Calculated properties

At the binary-encounter-Bethe (BEB) theory on G0W0 levels//ωB97X-D3(BJ) level, gaseous CClBr3 (name: tribromochloromethane) (remark: not checked against measurements) shows an electron-impact TICS at 12 eV of 0.709 Å², an electron-impact TICS at 15 eV of 3.44 Å², an electron-impact TICS at 20 eV of 7.84 Å², an electron-impact TICS at 30 eV of 13.4 Å², an electron-impact TICS at 50 eV of 17.3 Å² and an electron-impact TICS at 70 eV of 17.7 Å².